Computed values

With r²SCAN, we obtain for Ac$_{2}$SiSe [I4$_{1}$/amd, tetragonal] a density of 6.96 g/cm³, an energy above competing phases of -10 meV/atom, a cohesive energy of 5.06 eV/atom and a states at Fermi level of 0.14 per eV per atom.
Calculations on LuTe$_{3}$ [P2$_{1}$, monoclinic] with r²SCAN+D4 yield a density of 6.84 g/cm³, an energy above competing phases of 104 meV/atom and a states at Fermi level of 0.15 per eV per atom.
With r²SCAN, we obtain for BaSr(O$_{2}$)$_{2}$ [C2/m, monoclinic] a density of 5.24 g/cm³, an energy above competing phases of 14 meV/atom and a cohesive energy of 4.61 eV/atom.
Calculations on LiBaMgAlSiN$_{4}$ [I-4, tetragonal] with r²SCAN yield a density of 4.18 g/cm³ and a cohesive energy of 4.85 eV/atom.
Calculations on LiCa$_{2}$I$_{2}$Cl$_{2}$F [P-1, triclinic] with r²SCAN+rVV10 yield a density of 2.85 g/cm³ and a cohesive energy of 4.02 eV/atom.
With r²SCAN+U+rVV10, we obtain for Cu(HSO4)2 [P21/c] a density of 3.00 g/cm³ and an energy above competing phases of 2 meV/atom.
Calculations on HfTi$_{4}$O$_{10}$ [P-42$_{1}$m, tetragonal] with r²SCAN yield a density of 5.41 g/cm³ and a cohesive energy of 6.96 eV/atom.
With r²SCAN+rVV10, we obtain for KNaBiS$_{2}$ [P-1, triclinic] a density of 3.89 g/cm³, an energy above competing phases of 97 meV/atom and a cohesive energy of 3.08 eV/atom.
Calculations on Cd$_{2}$Pa$_{2}$O$_{7}$ [Fd-3m, cubic] with r²SCAN+rVV10 yield a density of 7.89 g/cm³, an energy above competing phases of 232 meV/atom and a cohesive energy of 6.07 eV/atom.
With GGA-PBEsol, we obtain for Rh$_{3}$TlAl$_{2}$ [P4/mmm, tetragonal] a density of 10.77 g/cm³, an energy above competing phases of 36 meV/atom and a states at Fermi level of 0.32 per eV per atom.
Calculations on PbCd$_{2}$Br$_{6}$ [R-3m, rhombohedral] with r²SCAN+rVV10 yield a density of 5.50 g/cm³, an energy above competing phases of 32 meV/atom and a cohesive energy of 2.65 eV/atom.
Calculations on TaW4 [I4/m] with OFR2 yield a density of 18.99 g/cm³ and a states at Fermi level of 0.36 per eV per atom.
Calculations on KCa$_{6}$O$_{6}$(O$_{2}$) [P2$_{1}$/m, monoclinic] with r²SCAN yield a density of 3.14 g/cm³, an energy above competing phases of 46 meV/atom and a cohesive energy of 5.12 eV/atom.
With r²SCAN, we obtain for Sc4Sb2O [I4/mmm] a density of 5.21 g/cm³, an energy above competing phases of 89 meV/atom, a cohesive energy of 5.01 eV/atom and a states at Fermi level of 0.53 per eV per atom.
With r²SCAN, we obtain for LaFe$_{2}$P$_{2}$ [I4/mmm, tetragonal] a density of 6.14 g/cm³, an energy above competing phases of 7 meV/atom, a cohesive energy of 4.92 eV/atom and a states at Fermi level of 0.43 per eV per atom.
Calculations on SnS$_{2}$ [I-42d, tetragonal] with r²SCAN+rVV10 yield a density of 3.74 g/cm³, an energy above competing phases of 108 meV/atom and a cohesive energy of 3.62 eV/atom. When SnS2 (P-3m1) is measured, the density is 4.49 g/cm³ and the cohesive energy is 3.49 eV per atom (heats of formation).